optB86b-vdW run on tetragonal Pt4Pd2Mg2B (space group I4/mmm, No. 139) (remark: doubtful: it includes the strain energy of another functional's geometry) finished: ΔH_mix relative to Mg2Pt6B (Fm-3m) and Mg2Pd6B (Fm-3m) = -18.19 meV per atom